Relaxed structures from a DFT study of Bi on As's site at the As core of the 30° Shockley partial in GaAs (F-43m)

They can include metastable forms and reference structures, such as a clean host or a free molecule. Learned potentials proposed many of the starting structures, and made any amorphous part.

The defect in the dipole's cell (As287BiGa288), relaxed in r2SCAN:
576
Lattice="21.4436 -19.6645 0.9696 20.3312 19.6645 -0.8532 0 0 16.0337" pbc="T T T"
As 12.494 9.411 -0.361
Ga 28.697 10.183 -0.286
As 17.204 6.148 -0.184
As 24.144 6.112 -0.152
Ga 26.449 6.917 -0.205
Ga 19.523 6.95 -0.152
As 19.492 9.401 -0.164
As 26.405 9.363 -0.209
Ga 14.83 10.218 -0.233
Ga 21.808 10.211 -0.158
As 14.855 12.677 -0.206
Ga 17.277 3.701 -0.12
Ga 24.216 3.663 -0.098
As 21.806 12.665 -0.122
Ga 17.186 13.488 -0.132
Ga 24.115 13.481 -0.15
As 24.131 15.937 -0.076
Ga 22.028 0.398 0.045
As 17.248 15.943 -0.046
Ga 19.577 16.779 -0.019
As 12.999 -0.396 0.14
Ga 15.243 0.453 0.051
Ga 26.863 -2.858 0.237
Ga 13.166 -2.83 0.27
As 29.294 -6.935 0.401
As 31.643 -3.586 0.394
Ga 10.729 -6.541 0.468
Ga 31.623 -6.066 0.495
Bi 10.789 -3.941 0.491
As 8.357 -7.056 0.598
Ga 6.091 -2.886 0.72
Ga 33.998 -2.808 0.861
As 6.136 -0.412 0.86
Ga 3.896 0.448 0.967
As 41.223 -0.422 1.099
Ga 38.934 0.412 1.16
As 4.215 2.891 1.205
As 34.162 -0.367 1.279
Ga 6.573 3.702 1.269
As 6.633 6.157 1.37
Ga 34.49 3.74 1.506
As 34.529 6.181 1.537
Ga 8.98 6.935 1.557
Ga 11.328 10.257 1.617
As 11.429 2.819 1.681
As 32.19 2.991 1.675
As 13.691 6.138 1.721
Ga 29.908 6.986 1.674
As 29.891 9.425 1.695
As 9.563 -0.584 1.775
Ga 13.747 3.683 1.796
As 27.621 6.128 1.791
Ga 16.02 6.951 1.805
As 16.001 9.406 1.785
As 22.959 9.389 1.844
Ga 18.327 10.216 1.838
Ga 25.268 10.2 1.806
As 25.26 12.653 1.836
As 18.438 2.862 1.909
As 25.382 2.853 1.91
Ga 20.749 3.674 1.92
Ga 27.68 3.673 1.851
As 20.681 6.126 1.862
Ga 22.993 6.936 1.853
As 18.339 12.671 1.875
Ga 20.658 13.489 1.894
As 23.221 -0.42 2.048
As 30.043 -0.41 1.955
Ga 25.521 0.401 2.009
As 20.704 15.945 1.977
Ga 23.018 16.778 1.959
As 16.287 -0.411 2.111
Ga 11.763 0.405 2.078
Ga 18.584 0.413 2.07
As 18.73 -16.789 2.209
Ga 21.04 -15.956 2.176
As 21.05 -3.684 2.19
Ga 16.451 -2.865 2.236
Ga 23.361 -2.87 2.192
As 21.106 -13.501 2.251
Ga 16.498 -12.672 2.312
Ga 23.425 -12.681 2.261
As 16.503 -10.221 2.335
As 23.449 -10.225 2.289
Ga 18.811 -9.405 2.29
Ga 25.773 -9.411 2.332
As 18.791 -6.952 2.273
As 25.767 -6.955 2.306
Ga 14.16 -6.156 2.345
Ga 21.103 -6.137 2.257
As 14.166 -3.694 2.322
As 28.053 -3.679 2.284
Ga 30.373 -2.822 2.321
Ga 28.093 -6.134 2.378
Ga 32.17 0.651 2.377
As 30.449 -10.254 2.484
Ga 11.891 -9.485 2.489
As 11.881 -7.052 2.525
As 32.793 -6.933 2.535
Ga 9.467 -2.937 2.537
Ga 7.232 -6.199 2.623
As 7.196 -3.749 2.696
Ga 7.481 0.443 2.748
Ga 35.134 -6.15 2.757
As 35.189 -3.693 2.842
Ga 37.544 -2.89 2.937
As 2.831 -0.422 2.977
Ga 0.547 0.422 3.037
As 37.79 -0.438 3.146
Ga 35.508 0.363 3.244
As 7.788 2.849 3.264
As 35.618 2.851 3.461
Ga 10.168 3.593 3.608
As 10.163 6.077 3.594
Ga 33.385 6.966 3.569
As 12.494 9.408 3.649
Ga 31.084 3.841 3.691
As 31.052 6.255 3.681
Ga 12.492 6.935 3.699
Ga 28.737 10.219 3.718
As 14.928 2.857 3.843
As 28.842 2.858 3.843
As 17.19 6.128 3.826
Ga 26.466 6.946 3.8
As 19.488 9.394 3.845
As 26.432 9.398 3.798
Ga 14.826 10.222 3.777
As 14.845 12.683 3.806
As 21.92 2.855 3.934
Ga 17.255 3.674 3.893
Ga 24.222 3.671 3.909
As 24.16 6.125 3.855
Ga 19.512 6.94 3.859
Ga 21.805 10.21 3.852
As 21.812 12.667 3.886
Ga 17.177 13.488 3.882
Ga 24.125 13.487 3.86
As 24.154 15.947 3.942
Ga 22.066 0.405 4.043
Ga 28.914 0.378 3.98
As 17.23 15.943 3.974
Ga 19.556 16.776 3.995
As 19.773 -0.416 4.064
As 26.628 -0.423 4.057
Ga 15.062 0.413 4.082
As 22.182 -16.781 4.174
Ga 17.578 -15.965 4.231
Ga 24.509 -15.948 4.186
As 17.606 -3.691 4.232
As 24.534 -3.691 4.22
Ga 19.9 -2.867 4.192
As 12.734 -0.429 4.196
As 17.64 -13.506 4.299
As 24.582 -13.494 4.269
Ga 19.949 -12.683 4.264
Ga 26.913 -12.678 4.334
As 19.965 -10.226 4.292
Ga 22.281 -9.409 4.29
As 15.329 -6.963 4.338
As 22.267 -6.955 4.271
Ga 17.636 -6.143 4.281
Ga 24.587 -6.144 4.295
Ga 12.942 -2.875 4.294
Ga 26.851 -2.866 4.253
As 26.949 -10.218 4.352
Ga 15.353 -9.414 4.352
As 29.298 -6.932 4.408
As 31.659 -3.584 4.399
As 13.063 -10.269 4.456
Ga 29.284 -9.404 4.46
Ga 10.665 -6.141 4.487
Ga 31.629 -6.066 4.5
As 10.635 -3.652 4.541
As 8.381 -6.994 4.609
Ga 6.131 -2.896 4.742
As 6.41 -0.432 4.819
Ga 34.038 -2.847 4.853
Ga 4.086 0.421 4.941
Ga 32.256 0.646 4.861
As 41.151 -0.424 5.129
Ga 38.864 0.414 5.202
As 4.245 2.878 5.204
As 34.38 -0.435 5.274
Ga 6.591 3.687 5.266
As 6.644 6.147 5.368
Ga 34.514 3.742 5.488
As 32.23 2.97 5.639
As 34.541 6.179 5.55
Ga 8.985 6.934 5.559
Ga 11.327 10.258 5.625
As 11.383 2.788 5.713
As 13.676 6.114 5.734
Ga 29.904 7.003 5.71
As 29.89 9.44 5.715
Ga 13.722 3.651 5.813
Ga 27.672 3.682 5.828
As 27.618 6.138 5.799
Ga 16.009 6.936 5.813
As 15.996 9.394 5.79
Ga 18.323 10.207 5.846
Ga 25.269 10.198 5.814
As 30.244 -0.353 5.948
As 18.44 2.858 5.915
As 25.377 2.856 5.92
Ga 20.751 3.672 5.926
As 20.683 6.124 5.868
Ga 22.995 6.935 5.858
As 22.96 9.387 5.851
As 25.255 12.648 5.851
As 18.339 12.663 5.879
Ga 20.658 13.486 5.898
Ga 18.596 0.409 6.04
Ga 25.486 0.403 6.048
As 20.703 15.943 5.979
Ga 23.014 16.783 5.96
As 16.304 -0.42 6.058
As 23.196 -0.422 6.075
As 18.716 -16.787 6.221
Ga 21.031 -15.954 6.188
As 21.053 -3.686 6.21
Ga 16.416 -2.872 6.209
Ga 23.361 -2.871 6.207
As 21.102 -13.499 6.261
Ga 16.506 -12.669 6.319
Ga 23.42 -12.674 6.272
As 16.507 -10.218 6.348
As 23.45 -10.219 6.297
Ga 18.814 -9.405 6.303
Ga 25.776 -9.403 6.344
As 18.791 -6.953 6.289
As 25.776 -6.946 6.314
Ga 14.162 -6.161 6.343
Ga 21.103 -6.139 6.27
As 14.122 -3.708 6.279
As 28.078 -3.659 6.288
Ga 30.403 -2.785 6.319
Ga 11.622 0.386 6.271
Ga 11.878 -9.449 6.442
As 11.866 -7.005 6.434
Ga 28.105 -6.12 6.384
As 30.45 -10.256 6.49
As 32.788 -6.932 6.546
Ga 7.224 -6.208 6.638
Ga 9.522 -3.007 6.648
As 7.219 -3.768 6.72
Ga 35.128 -6.148 6.777
As 35.172 -3.69 6.878
As 2.866 -0.415 6.917
Ga 7.345 0.437 6.949
Ga 37.521 -2.88 6.957
Ga 0.577 0.423 6.993
As 37.707 -0.421 7.202
As 9.513 -0.611 7.258
Ga 35.412 0.436 7.334
As 7.755 2.857 7.289
As 35.604 2.891 7.481
Ga 10.146 3.606 7.63
As 10.153 6.085 7.605
Ga 33.374 6.989 7.567
Ga 31.087 3.726 7.675
As 31.071 6.179 7.678
Ga 12.487 6.935 7.707
As 12.493 9.408 7.656
Ga 28.723 10.224 7.731
As 28.815 2.884 7.839
As 17.196 6.133 7.832
Ga 26.458 6.936 7.812
As 26.426 9.388 7.808
Ga 14.828 10.215 7.783
As 14.852 12.675 7.811
Ga 29.002 0.44 7.912
As 14.948 2.853 7.85
As 21.915 2.852 7.944
Ga 17.262 3.682 7.897
Ga 24.22 3.671 7.919
As 24.152 6.123 7.865
Ga 19.517 6.942 7.865
As 19.488 9.394 7.853
Ga 21.805 10.207 7.859
As 21.802 12.662 7.895
Ga 17.183 13.486 7.885
Ga 24.111 13.479 7.868
As 24.128 15.933 7.943
As 26.703 -0.409 8.033
As 17.241 15.942 7.971
Ga 19.567 16.779 7.998
As 19.726 -0.415 8.08
Ga 15.215 0.414 8.067
Ga 22.028 0.4 8.061
As 22.19 -16.782 8.173
Ga 17.58 -15.961 8.247
Ga 24.518 -15.952 8.185
As 17.565 -3.684 8.226
As 24.55 -3.683 8.226
Ga 19.871 -2.866 8.194
As 12.969 -0.456 8.157
As 17.641 -13.503 8.31
As 24.586 -13.497 8.269
Ga 19.951 -12.682 8.275
Ga 26.919 -12.69 8.336
As 19.972 -10.227 8.301
Ga 22.286 -9.408 8.3
As 22.275 -6.954 8.279
Ga 17.621 -6.139 8.289
Ga 24.595 -6.137 8.302
Ga 12.99 -2.918 8.3
Ga 26.868 -2.857 8.254
As 13.031 -10.224 8.446
As 26.95 -10.227 8.358
Ga 15.339 -9.411 8.359
As 15.313 -6.959 8.35
As 29.294 -6.935 8.418
As 31.643 -3.586 8.411
Ga 29.283 -9.408 8.467
Ga 10.731 -6.31 8.487
Ga 31.622 -6.067 8.511
As 10.762 -3.902 8.496
As 8.391 -7.006 8.614
Ga 6.092 -2.902 8.74
Ga 33.998 -2.81 8.878
As 6.136 -0.426 8.878
Ga 3.898 0.445 8.985
As 41.221 -0.423 9.116
Ga 38.932 0.411 9.177
As 4.218 2.887 9.222
As 34.162 -0.369 9.296
Ga 6.58 3.69 9.286
As 6.635 6.148 9.387
Ga 34.492 3.736 9.519
As 34.532 6.176 9.546
Ga 8.98 6.933 9.573
Ga 11.327 10.256 9.634
As 11.426 2.811 9.698
As 32.191 2.99 9.69
As 13.689 6.132 9.737
Ga 29.91 6.993 9.689
As 29.892 9.434 9.711
As 9.579 -0.618 9.781
Ga 13.743 3.676 9.813
As 27.623 6.134 9.807
Ga 16.017 6.946 9.821
As 15.999 9.402 9.801
Ga 25.271 10.203 9.821
As 18.434 2.858 9.926
As 25.384 2.856 9.926
Ga 20.747 3.672 9.936
Ga 27.681 3.678 9.866
As 20.681 6.124 9.878
Ga 22.993 6.937 9.869
As 22.962 9.39 9.859
Ga 18.325 10.213 9.854
As 18.336 12.668 9.891
As 25.261 12.655 9.853
Ga 20.654 13.487 9.91
As 30.043 -0.41 9.971
Ga 25.523 0.403 10.025
As 20.694 15.943 9.991
Ga 23.005 16.777 9.968
As 16.28 -0.414 10.128
As 23.223 -0.419 10.063
Ga 11.764 0.397 10.09
Ga 18.579 0.41 10.084
As 18.73 -16.789 10.226
Ga 21.04 -15.956 10.193
As 21.055 -3.685 10.201
Ga 16.414 -2.866 10.23
Ga 23.364 -2.869 10.206
As 21.106 -13.502 10.269
Ga 16.5 -12.672 10.327
Ga 23.425 -12.682 10.279
As 16.505 -10.221 10.349
As 23.45 -10.226 10.307
Ga 18.813 -9.406 10.305
Ga 25.773 -9.411 10.35
As 18.792 -6.954 10.288
As 25.768 -6.955 10.323
Ga 21.104 -6.137 10.273
As 14.12 -3.703 10.321
As 28.055 -3.679 10.302
Ga 30.374 -2.822 10.338
Ga 14.157 -6.157 10.368
Ga 28.094 -6.134 10.395
Ga 9.555 -3.01 10.406
Ga 32.17 0.65 10.393
As 30.448 -10.256 10.5
Ga 11.878 -9.446 10.482
As 11.864 -7.002 10.514
As 32.792 -6.934 10.552
Ga 7.231 -6.196 10.633
As 7.246 -3.752 10.689
Ga 35.133 -6.15 10.774
Ga 7.489 0.417 10.766
As 35.187 -3.694 10.86
Ga 37.541 -2.89 10.955
As 2.827 -0.423 10.992
Ga 0.544 0.422 11.053
As 37.789 -0.438 11.163
Ga 35.507 0.363 11.261
As 7.794 2.831 11.279
As 35.617 2.851 11.477
Ga 10.169 3.591 11.624
As 10.163 6.076 11.61
Ga 33.385 6.966 11.569
Ga 31.084 3.841 11.705
As 31.052 6.255 11.694
Ga 12.492 6.935 11.715
As 12.494 9.408 11.665
Ga 28.738 10.22 11.737
As 17.191 6.128 11.842
Ga 26.466 6.947 11.817
As 26.432 9.399 11.815
Ga 14.826 10.222 11.793
As 14.845 12.683 11.823
As 14.929 2.858 11.861
As 21.92 2.855 11.949
As 28.841 2.857 11.857
Ga 17.256 3.675 11.91
Ga 24.222 3.671 11.925
As 24.16 6.125 11.87
Ga 19.513 6.94 11.874
As 19.489 9.394 11.86
Ga 21.805 10.21 11.867
As 21.812 12.666 11.901
Ga 17.177 13.489 11.899
Ga 24.125 13.486 11.874
As 24.151 15.946 11.938
Ga 28.914 0.377 11.996
As 17.229 15.944 11.991
Ga 19.555 16.776 12.012
As 19.773 -0.415 12.078
As 26.628 -0.423 12.073
Ga 15.064 0.415 12.103
Ga 22.066 0.405 12.058
As 22.182 -16.781 12.191
Ga 17.577 -15.965 12.248
Ga 24.51 -15.949 12.202
As 17.603 -3.69 12.217
As 24.534 -3.691 12.236
Ga 19.898 -2.866 12.194
As 12.737 -0.428 12.213
As 17.64 -13.506 12.315
As 24.583 -13.495 12.286
Ga 19.949 -12.683 12.281
Ga 26.914 -12.679 12.348
As 19.965 -10.226 12.308
Ga 22.281 -9.409 12.306
As 22.267 -6.955 12.287
Ga 17.635 -6.142 12.294
Ga 24.587 -6.143 12.311
Ga 12.944 -2.874 12.312
Ga 26.851 -2.866 12.27
As 13.063 -10.269 12.436
As 26.949 -10.219 12.367
Ga 15.354 -9.415 12.365
As 15.33 -6.965 12.356
As 29.298 -6.932 12.426
As 31.659 -3.584 12.417
Ga 29.284 -9.404 12.477
Ga 10.667 -6.143 12.504
Ga 31.629 -6.066 12.517
As 10.636 -3.656 12.483
As 8.382 -6.994 12.62
Ga 6.13 -2.898 12.727
As 6.41 -0.434 12.836
Ga 34.038 -2.847 12.871
Ga 32.256 0.646 12.877
Ga 4.085 0.421 12.954
As 41.15 -0.424 13.146
Ga 38.863 0.415 13.219
As 4.245 2.878 13.22
As 34.379 -0.434 13.292
Ga 6.591 3.688 13.275
As 6.644 6.147 13.381
Ga 34.512 3.746 13.502
As 34.537 6.185 13.56
Ga 8.986 6.934 13.574
Ga 11.328 10.258 13.641
As 11.387 2.796 13.73
As 32.228 2.971 13.655
As 13.679 6.121 13.75
Ga 29.902 6.995 13.725
As 29.889 9.431 13.731
Ga 13.728 3.66 13.83
Ga 27.671 3.678 13.844
As 27.615 6.132 13.815
Ga 16.012 6.942 13.829
As 15.998 9.399 13.806
Ga 25.267 10.197 13.83
As 18.444 2.863 13.931
As 25.375 2.853 13.936
Ga 20.754 3.674 13.942
As 20.683 6.126 13.884
Ga 22.995 6.935 13.874
As 22.959 9.388 13.866
Ga 18.325 10.21 13.861
As 25.257 12.649 13.867
As 18.341 12.666 13.895
Ga 20.661 13.488 13.914
As 30.243 -0.353 13.965
As 20.709 15.944 13.992
Ga 23.023 16.784 13.969
As 16.311 -0.415 14.075
As 23.194 -0.423 14.091
Ga 18.601 0.413 14.055
Ga 25.484 0.4 14.064
As 18.715 -16.787 14.238
Ga 21.03 -15.954 14.205
As 21.046 -3.686 14.22
Ga 16.45 -2.87 14.205
Ga 23.356 -2.872 14.22
As 21.1 -13.498 14.278
Ga 16.504 -12.669 14.334
Ga 23.419 -12.674 14.288
As 23.449 -10.219 14.314
Ga 18.812 -9.404 14.319
As 18.79 -6.952 14.303
As 25.775 -6.946 14.331
Ga 21.101 -6.138 14.285
As 14.169 -3.706 14.27
As 28.076 -3.659 14.306
Ga 30.402 -2.785 14.336
Ga 11.628 0.396 14.284
As 16.505 -10.219 14.364
Ga 11.89 -9.491 14.434
Ga 25.775 -9.403 14.359
As 11.882 -7.059 14.422
Ga 14.166 -6.165 14.367
Ga 28.104 -6.12 14.401
As 30.45 -10.255 14.506
Ga 9.446 -2.939 14.526
As 32.789 -6.931 14.563
Ga 7.229 -6.209 14.648
As 7.183 -3.765 14.714
Ga 35.129 -6.147 14.794
As 35.173 -3.689 14.896
As 2.867 -0.413 14.931
Ga 37.523 -2.878 14.975
Ga 0.578 0.423 15.008
Ga 7.339 0.463 14.965
As 37.706 -0.419 15.219
As 9.503 -0.58 15.26
As 7.75 2.877 15.307
Ga 35.411 0.441 15.351
As 35.601 2.897 15.498
Ga 10.146 3.612 15.647
As 10.154 6.089 15.622
Ga 33.375 6.983 15.584
Ga 31.086 3.723 15.692
As 31.07 6.175 15.694
Ga 12.489 6.939 15.724
Ga 29.001 0.438 15.929
As 14.966 2.883 15.866
As 28.814 2.882 15.856
As 26.701 -0.411 16.05
As 21.912 2.849 15.961
As 19.727 -0.415 16.097
As 22.19 -16.781 16.189
Ga 24.518 -15.951 16.199
As 17.571 -3.682 16.243
As 24.544 -3.684 16.242
Ga 19.874 -2.866 16.21
Ga 17.578 -15.959 16.264
As 17.638 -13.502 16.327
As 24.586 -13.496 16.285
Ga 19.948 -12.681 16.292
Ga 26.919 -12.688 16.35
As 19.969 -10.225 16.318
Ga 22.284 -9.407 16.316
As 22.272 -6.952 16.295
Ga 17.624 -6.136 16.306
Ga 24.593 -6.138 16.319
As 26.95 -10.225 16.374
Ga 15.337 -9.417 16.376
As 15.318 -6.963 16.368
As 13.03 -10.233 16.463
Ga 29.283 -9.408 16.484
